Computed values

compound & symmetry & method & remark & result \\
\hline
Pd4ZrHf2Sb4 & #121 & r2SCAN + SOC & The undoped crystal's own electrons and holes change the coefficient by 10 μV/K or more up to 10¹⁹ per cm³ at 900 K, and the second set's often at heavier doping and lower temperature too. Those values hang on the gap, and on giving electrons and holes the same relaxation time. HSE06 gives these bands a gap of 0.93 eV & intrinsic Seebeck coefficient along the a axis at 600 K 151 uV/K; intrinsic Seebeck coefficient along the a axis at 900 K 65 uV/K; thermoelectric power of the undoped crystal parallel to the c axis at 600 K -141 uV/K; thermoelectric power of the undoped crystal parallel to the c axis at 900 K -96 uV/K \\
Rb2CuVS4 & Fddd & r2SCAN + SOC & The undoped crystal's own electrons and holes change the coefficient by 10 μV/K or more up to 10¹⁸ per cm³ at 900 K, and the second set's often at heavier doping and lower temperature too. Those values hang on the gap, and on giving electrons and holes the same relaxation time. r2SCAN usually makes a gap too narrow. HSE06 gives these bands a gap of 2.32 eV & Seebeck coefficient S of the undoped material at 900 K 319 uV/K \\
Ga13Nb5 & #65 & r2SCAN + SOC & The undoped crystal's own electrons and holes change the coefficient by 10 μV/K or more up to 10²¹ per cm³ at 300 K, up to 10²¹ at 600 K and up to 10²¹ at 900 K, and the second set's often at heavier doping and lower temperature too. Those values hang on the overlap, and on giving electrons and holes the same relaxation time. HSE06 gives these bands no gap & Seebeck coefficient S of the undoped material at 300 K 11 uV/K; Seebeck coefficient S of the undoped material at 600 K 22 uV/K; Seebeck coefficient S of the undoped material at 900 K 32 uV/K \\
CoHfAs & #62 & r2SCAN + SOC & The undoped crystal's own electrons and holes change the coefficient by 10 μV/K or more up to 10²¹ per cm³ at 300 K, up to 10²¹ at 600 K and up to 10²¹ at 900 K, and the second set's often at heavier doping and lower temperature too. Those values, of which some even have their sign reversed, hang on the overlap, and on giving electrons and holes the same relaxation time. r2SCAN can close a real gap. HSE06 gives these bands no gap & thermoelectric power of the undoped crystal parallel to the c axis at 300 K -93 uV/K; thermoelectric power of the undoped crystal parallel to the c axis at 600 K -80 uV/K; thermoelectric power of the undoped crystal parallel to the c axis at 900 K -76 uV/K \\
orthorhombic FeSi2 & - & r2SCAN + SOC & The undoped crystal's own electrons and holes change the coefficient by 10 μV/K or more up to 10¹⁹ per cm³ at 900 K, and the second set's often at heavier doping and lower temperature too. Those values hang on the gap, and on giving electrons and holes the same relaxation time. HSE06 gives these bands a gap of 1.60 eV & Seebeck coefficient S of the undoped material at 600 K 532 uV/K; Seebeck coefficient S of the undoped material at 900 K 254 uV/K \\
ZnCaSbF & #129 & r2SCAN + SOC & The undoped crystal's own electrons and holes change the coefficient by 10 μV/K or more up to 10¹⁹ per cm³ at 600 K and up to 10¹⁹ at 900 K, and the second set's often at heavier doping and lower temperature too. Those values, of which some even have their sign reversed, hang on the gap, and on giving electrons and holes the same relaxation time. r2SCAN usually makes a gap too narrow. HSE06 gives these bands a gap of 0.76 eV & Seebeck coefficient S of the undoped material at 300 K -228 uV/K; Seebeck coefficient S of the undoped material at 600 K -112 uV/K; Seebeck coefficient S of the undoped material at 900 K -54 uV/K \\
YBa2GeS5 & #36 & r2SCAN + SOC & The undoped crystal's own electrons and holes change the coefficient by 10 μV/K or more up to 10²¹ per cm³ at 300 K, up to 10²¹ at 600 K and up to 10²¹ at 900 K, and the second set's often at heavier doping and lower temperature too. Those values, of which some even have their sign reversed, hang on the overlap, and on giving electrons and holes the same relaxation time. r2SCAN can close a real gap. HSE06 gives these bands no gap & Seebeck coefficient S of the undoped material at 300 K 2 uV/K; Seebeck coefficient S of the undoped material at 600 K 0 uV/K; Seebeck coefficient S of the undoped material at 900 K 0 uV/K \\
SnCuDy & #194 & HSE & - & intrinsic Seebeck coefficient along the a axis at 300 K -5 uV/K; intrinsic Seebeck coefficient along the a axis at 600 K -10 uV/K; intrinsic Seebeck coefficient along the a axis at 900 K -15 uV/K; thermoelectric power of the undoped crystal parallel to the c axis at 300 K 6 uV/K; thermoelectric power of the undoped crystal parallel to the c axis at 600 K 10 uV/K; thermoelectric power of the undoped crystal parallel to the c axis at 900 K 12 uV/K \\
Ir4LaB4 & #86 & HSE06 + SOC & - & Seebeck coefficient S of the undoped material at 300 K 5 uV/K; Seebeck coefficient S of the undoped material at 600 K 8 uV/K; Seebeck coefficient S of the undoped material at 900 K 13 uV/K \\
Sn4Te3Se & Cmmm & r2SCAN + SOC & The undoped crystal's own electrons and holes change the coefficient by 10 μV/K or more up to 10¹⁹ per cm³ at 300 K, up to 10¹⁹ at 600 K and up to 10²⁰ at 900 K, and the second set's often at heavier doping and lower temperature too. Those values, of which some even have their sign reversed, hang on the overlap, and on giving electrons and holes the same relaxation time. r2SCAN can close a real gap. HSE06 gives these bands no gap & thermoelectric power of the undoped crystal parallel to the c axis at 300 K -11 uV/K; thermoelectric power of the undoped crystal parallel to the c axis at 600 K 34 uV/K; thermoelectric power of the undoped crystal parallel to the c axis at 900 K 68 uV/K \\
PbCdCa & #189 & HSE06 + SOC & - & Seebeck coefficient S of the undoped material at 300 K -29 uV/K; Seebeck coefficient S of the undoped material at 600 K -49 uV/K; Seebeck coefficient S of the undoped material at 900 K -58 uV/K \\
GaInZnTe2Se2 & #5 & r2SCAN + SOC & - & Seebeck coefficient S of the undoped material at 600 K -396 uV/K; Seebeck coefficient S of the undoped material at 900 K -329 uV/K \\
TiP2 & #62 & r2SCAN + SOC & The undoped crystal's own electrons and holes change the coefficient by 10 μV/K or more up to 10²¹ per cm³ at 300 K, up to 10²¹ at 600 K and up to 10²¹ at 900 K, and the second set's often at heavier doping and lower temperature too. Those values, of which some even have their sign reversed, hang on the overlap, and on giving electrons and holes the same relaxation time. r2SCAN can close a real gap. HSE06 gives these bands no gap & thermoelectric power of the undoped crystal parallel to the c axis at 300 K -16 uV/K; thermoelectric power of the undoped crystal parallel to the c axis at 600 K -29 uV/K; thermoelectric power of the undoped crystal parallel to the c axis at 900 K -39 uV/K \\
Cu3NbSe2S2 & Cmm2 & r2SCAN + SOC & - & Seebeck coefficient S of the undoped material at 900 K 86 uV/K \\
AgCuZrTe3 & C2/m & HSE06 + SOC & - & Seebeck coefficient S of the undoped material at 300 K 290 uV/K; Seebeck coefficient S of the undoped material at 600 K 105 uV/K; Seebeck coefficient S of the undoped material at 900 K 65 uV/K \\
AuRbI3 & #12 & HSE06 + SOC & - & intrinsic S(600 K) along the σ_max axis -445 uV/K; intrinsic S(900 K) along the σ_max axis -309 uV/K; intrinsic Seebeck coefficient along the second most conductive axis at 600 K 28 uV/K; intrinsic Seebeck coefficient along the second most conductive axis at 900 K -46 uV/K; Seebeck coefficient S of the undoped material at 600 K along the principal axis of lowest conductivity 850 uV/K; Seebeck coefficient S of the undoped material at 900 K along the principal axis of lowest conductivity 616 uV/K \\
half-Heusler ZnLiAs & #216 & r2SCAN + SOC & - & Seebeck coefficient S of the undoped material at 600 K -514 uV/K; Seebeck coefficient S of the undoped material at 900 K -280 uV/K \\
cubic Hf3N4 & I-43d & HSE06 + SOC & - & Seebeck coefficient S of the undoped material at 900 K -376 uV/K \\
Cu2BaSiTe4 & #23 & HSE06 + SOC & - & intrinsic Seebeck coefficient along the a axis at 300 K -631 uV/K; intrinsic Seebeck coefficient along the a axis at 600 K -335 uV/K; intrinsic Seebeck coefficient along the a axis at 900 K -236 uV/K; intrinsic Seebeck coefficient along the b axis at 300 K 258 uV/K; intrinsic Seebeck coefficient along the b axis at 600 K 152 uV/K; intrinsic Seebeck coefficient along the b axis at 900 K 108 uV/K \\
In2SrP2 & #194 & HSE06 + SOC & - & intrinsic Seebeck coefficient along the a axis at 600 K -606 uV/K; intrinsic Seebeck coefficient along the a axis at 900 K -453 uV/K; thermoelectric power of the undoped crystal parallel to the c axis at 600 K 281 uV/K; thermoelectric power of the undoped crystal parallel to the c axis at 900 K 388 uV/K \\
Cd2BaGe2 & #139 & r2SCAN + SOC & The undoped crystal's own electrons and holes change the coefficient by 10 μV/K or more up to 10²¹ per cm³ at 300 K, up to 10²¹ at 600 K and up to 10²¹ at 900 K, and the second set's often at heavier doping and lower temperature too. Those values, of which some even have their sign reversed, hang on the overlap, and on giving electrons and holes the same relaxation time. r2SCAN can close a real gap & Seebeck coefficient S of the undoped material at 300 K 2 uV/K; Seebeck coefficient S of the undoped material at 600 K -2 uV/K; Seebeck coefficient S of the undoped material at 900 K -7 uV/K \\
LaP7 & #14 & r2SCAN + SOC & The undoped crystal's own electrons and holes change the coefficient by 10 μV/K or more up to 10¹⁹ per cm³ at 900 K, and the second set's often at heavier doping and lower temperature too. Those values hang on the gap, and on giving electrons and holes the same relaxation time. r2SCAN usually makes a gap too narrow. HSE06 gives these bands a gap of 1.43 eV & Seebeck coefficient S of the undoped material at 600 K -360 uV/K; Seebeck coefficient S of the undoped material at 900 K -302 uV/K \\
LaBiO2Te & I4mm & HSE06 + SOC & - & Seebeck coefficient S of the undoped material at 600 K -275 uV/K; Seebeck coefficient S of the undoped material at 900 K -106 uV/K \\
AuAsS & #29 & HSE06 + SOC & - & intrinsic Seebeck coefficient along the a axis at 600 K 405 uV/K; intrinsic Seebeck coefficient along the a axis at 900 K 363 uV/K; intrinsic Seebeck coefficient along the b axis at 600 K -422 uV/K; intrinsic Seebeck coefficient along the b axis at 900 K -349 uV/K; thermoelectric power of the undoped crystal parallel to the c axis at 600 K -305 uV/K; thermoelectric power of the undoped crystal parallel to the c axis at 900 K -201 uV/K \\
ZnBaAsF & #129 & HSE06 + SOC & - & Seebeck coefficient S of the undoped material at 600 K -355 uV/K; Seebeck coefficient S of the undoped material at 900 K -238 uV/K \\
BiYS3 & #11 & r2SCAN + SOC & - & intrinsic S(900 K) along the σ_max axis -408 uV/K; intrinsic Seebeck coefficient along the second most conductive axis at 900 K 349 uV/K; Seebeck coefficient S of the undoped material at 900 K along the principal axis of lowest conductivity 899 uV/K \\
ZnSrSbF & #129 & r2SCAN + SOC & The undoped crystal's own electrons and holes change the coefficient by 10 μV/K or more up to 10¹⁹ per cm³ at 300 K, up to 10²⁰ at 600 K and up to 10²⁰ at 900 K, and the second set's often at heavier doping and lower temperature too. Those values, of which some even have their sign reversed, hang on the gap, and on giving electrons and holes the same relaxation time. r2SCAN usually makes a gap too narrow. HSE06 gives these bands a gap of 0.35 eV & Seebeck coefficient S of the undoped material at 300 K -45 uV/K; Seebeck coefficient S of the undoped material at 600 K -33 uV/K; Seebeck coefficient S of the undoped material at 900 K -17 uV/K \\
PbFCl-type NdSeF & - & HSE & - & intrinsic Seebeck coefficient along the a axis at 900 K -151 uV/K; thermoelectric power of the undoped crystal parallel to the c axis at 900 K -883 uV/K \\
In2MgTe2Se2 & #5 & HSE06 + SOC & - & Seebeck coefficient S of the undoped material at 900 K -490 uV/K \\
SnHgCu2Se4 & #31 & r2SCAN + SOC & The undoped crystal's own electrons and holes change the coefficient by 10 μV/K or more up to 10¹⁹ per cm³ at 300 K, up to 10²⁰ at 600 K and up to 10²⁰ at 900 K, and the second set's often at heavier doping and lower temperature too. Those values, of which some even have their sign reversed, hang on the gap, and on giving electrons and holes the same relaxation time. r2SCAN can close a real gap & intrinsic Seebeck coefficient along the a axis at 300 K -61 uV/K; intrinsic Seebeck coefficient along the a axis at 600 K -49 uV/K; intrinsic Seebeck coefficient along the a axis at 900 K -54 uV/K; intrinsic Seebeck coefficient along the b axis at 300 K -75 uV/K; intrinsic Seebeck coefficient along the b axis at 600 K -71 uV/K; intrinsic Seebeck coefficient along the b axis at 900 K -81 uV/K \\
Bi2Sr4O & #11 & r2SCAN + SOC & The undoped crystal's own electrons and holes change the coefficient by 10 μV/K or more up to 10¹⁹ per cm³ at 600 K and up to 10²⁰ at 900 K, and the second set's often at heavier doping and lower temperature too. Those values, of which some even have their sign reversed, hang on the gap, and on giving electrons and holes the same relaxation time. r2SCAN usually makes a gap too narrow. HSE06 gives these bands a gap of 0.14 eV & Seebeck coefficient S of the undoped material at 300 K -166 uV/K; Seebeck coefficient S of the undoped material at 600 K -118 uV/K; Seebeck coefficient S of the undoped material at 900 K -101 uV/K \\
rock-salt LaAs & Fm-3m & HSE06 + SOC & - & Seebeck coefficient S of the undoped material at 300 K -34 uV/K; Seebeck coefficient S of the undoped material at 600 K -45 uV/K; Seebeck coefficient S of the undoped material at 900 K -45 uV/K \\